Simulation summary

| Formula | Symmetry | Functional | Result | experimental value |
|---|---|---|---|---|
| Si₂S | Cmcm | r2SCAN+D4 | density ρ 2.29 g/cc; formation energy ΔEcp relative to the most competing phases 102 meV/atom | - |
| Sc2Pd | Fd-3m | r2SCAN | density ρ 5.41 g/cc; formation energy ΔEcp relative to the most competing phases -50 meV/atom; cohesive energy (E_coh) 4.71 eV/atom; electronic density of states at the Fermi level N(EF) 0.73 per eV per atom | - |
| FeTe2 | Pa-3 | r2SCAN | density ρ 6.96 g/cc; formation energy ΔEcp relative to the most competing phases 46 meV/atom; cohesive energy (E_coh) 3.11 eV/atom; electronic density of states at the Fermi level N(EF) 0.43 per eV per atom | FeTe2 (Pnnm): cohesive energy = 3.02 eV per atom (atomization enthalpy at 298 K, from formation enthalpy); FeTe2 (frohbergite, Pnnm): density = 8.067 g/cm³ (calculated from X-ray cell) |
| Mg₅₆SnSi₇N₄₈ | F222 | r2SCAN | density ρ 3.04 g/cc; formation energy ΔEcp relative to the most competing phases 99 meV/atom; cohesive energy (E_coh) 4.15 eV/atom | - |
| Cs₂Ti₄O₉ | C2/m | r2SCAN | density ρ 4.43 g/cc; formation energy ΔEcp relative to the most competing phases -16 meV/atom; cohesive energy (E_coh) 6.13 eV/atom | - |
| CaBiO3 | R3 | r2SCAN | density ρ 6.64 g/cc; formation energy ΔEcp relative to the most competing phases 12 meV/atom; cohesive energy (E_coh) 4.56 eV/atom | - |
| Sr₂Mg₁₂Pd₇ | P6̄ | r2SCAN+rVV10 | density ρ 4.73 g/cc; formation energy ΔEcp relative to the most competing phases 26 meV/atom; cohesive energy (E_coh) 3.19 eV/atom; electronic density of states at the Fermi level N(EF) 0.33 per eV per atom | - |
| La₃NI₃ | P2₁/m | r2SCAN+rVV10 | density ρ 6.21 g/cc; formation energy ΔEcp relative to the most competing phases 53 meV/atom; cohesive energy (E_coh) 4.71 eV/atom; electronic density of states at the Fermi level N(EF) 0.43 per eV per atom | - |
| Ru₂Si | Pnma | r2SCAN | density ρ 9.81 g/cc; formation energy ΔEcp relative to the most competing phases 40 meV/atom; cohesive energy (E_coh) 6.14 eV/atom; electronic density of states at the Fermi level N(EF) 0.73 per eV per atom | density = 9.75 g/cm³ (orthorhombic) |
| Cs₃CdTe₃ | C2/m | PBEsol | density ρ 4.92 g/cc; formation energy ΔEcp relative to the most competing phases 45 meV/atom | - |
| La2ZnSb4 | P-4m2 | r2SCAN | density ρ 6.82 g/cc; formation energy ΔEcp relative to the most competing phases -24 meV/atom; cohesive energy (E_coh) 3.73 eV/atom; electronic density of states at the Fermi level N(EF) 0.39 per eV per atom | - |
| Bi12SnO20 | I23 | r2SCAN | density ρ 9.06 g/cc; formation energy ΔEcp relative to the most competing phases 16 meV/atom; cohesive energy (E_coh) 3.98 eV/atom | - |
| TbCoO3 | Pnma | r2SCAN | density ρ 8.60 g/cc; formation energy ΔEcp relative to the most competing phases -28 meV/atom | - |
| YZr₃N₄ | Pm3̄m | r2SCAN | density ρ 6.90 g/cc; formation energy ΔEcp relative to the most competing phases 51 meV/atom; cohesive energy (E_coh) 6.96 eV/atom; electronic density of states at the Fermi level N(EF) 0.28 per eV per atom | - |
| LaMnSi | P4/nmm | r2SCAN | density ρ 5.54 g/cc; formation energy ΔEcp relative to the most competing phases -43 meV/atom; cohesive energy (E_coh) 4.55 eV/atom | - |
| Co₂Sn₃S₃ | R3̄ | r2SCAN | density ρ 6.29 g/cc; formation energy ΔEcp relative to the most competing phases -15 meV/atom; cohesive energy (E_coh) 3.91 eV/atom | - |
| rocksalt PbSe | - | r2SCAN+rVV10 | density ρ 8.20 g/cc; formation energy ΔEcp relative to the most competing phases -357 meV/atom; cohesive energy (E_coh) 3.55 eV/atom | density = 8.15 g/cm³ (300 K), cohesive energy = 523 kJ/mol (heats of formation) |
| DyPd₄P₃ | P4/mmm | r2SCAN | density ρ 8.84 g/cc; formation energy ΔEcp relative to the most competing phases 47 meV/atom; electronic density of states at the Fermi level N(EF) 0.43 per eV per atom | - |
| Ti₈O₁₃ | R3̄ | r2SCAN+U | density ρ 3.88 g/cc; formation energy ΔEcp relative to the most competing phases 36 meV/atom | - |
| BiInTe | P3̄m1 | r2SCAN+rVV10 | density ρ 6.83 g/cc; formation energy ΔEcp relative to the most competing phases 37 meV/atom; cohesive energy (E_coh) 2.81 eV/atom; electronic density of states at the Fermi level N(EF) 0.04 per eV per atom | - |
| Fe2P-type Pd₂Si | - | PBEsol | density ρ 9.61 g/cc; electronic density of states at the Fermi level N(EF) 0.20 per eV per atom | density = 9.46 g/cm³ (hexagonal, large cell) |
| Ba₂₄Sc₂₃GaO₆₀ | Pm | r2SCAN | density ρ 5.29 g/cc; formation energy ΔEcp relative to the most competing phases 25 meV/atom; cohesive energy (E_coh) 6.30 eV/atom | - |
| MAX-phase Hf₂SnN | - | r2SCANh | density ρ 12.27 g/cc; formation energy ΔEcp relative to the most competing phases 81 meV/atom | - |
| Na₂LaCu₂Te₄ | C2/m | r2SCAN+rVV10 | density ρ 5.33 g/cc; formation energy ΔEcp relative to the most competing phases 67 meV/atom; cohesive energy (E_coh) 3.64 eV/atom; electronic density of states at the Fermi level N(EF) 0.38 per eV per atom | - |